orthorhombic Zn3CdS3Se [Amm2], neutral Zn antisite on the Cd site, 32-atom cell, from the pure elements | HSE06 (remark: doubtful: it includes the strain energy of another functional's geometry) | defect formation energy: -0.64 eV
trigonal MoWSTe3 [P3m1], neutral W vacancy (next to 3 S and 3 Te), 48-atom cell, from the pure elements | r²SCAN (remark: doubtful: it includes the strain energy of another functional's geometry) | defect formation energy: 3.01 eV